We ran GGA-PBEsol on CaMnSbBr (No. 25) (remark: not the ground state) and found that its atomic volume is 27.4 Å3/atom.

We ran GGA-PBEsol on calcite-type iron carbonate (ferromagnetic configuration) and found that its formation enthalpy is -1.23 eV/atom. In experiments on FeCO3 (R-3c), the formation enthalpy is -741 kJ/mol (298 K).

When thortveitite-type Mn2P2O7 (C2/m) (+1% biaxial strain in the (100) plane, other dimensions held) is calculated with AM05, the largest on-site spin moment is 4.604 μ_B, the strain-induced change in total energy is 1.939 meV/atom and the average in-plane stress (σ_xx + σ_yy)/2 (tensile > 0) is 2.650 GPa.

When Hf2ZrGeO8 (No. 121) is calculated with GGA-PBE, the computed band-gap energy is 4.41 eV.